First-principles data

r2SCAN+rVV10 predicts that Ca$_{2}$PbSnTe$_{4}$ [#166] has a volume of 32.8 Å³ per atom.
DFT (r2SCAN) predicts that Ti2CuO [P4/nmm] has a volume of 11.8 Å³ per atom.
r2SCAN+rVV10 gives CsY$_{30}$N$_{30}$ [#12] a volume of 15.1 Å³ per atom.
DFT (r2SCAN) gives InAgGeS4 [Pna21] a volume of 24.2 Å³ per atom.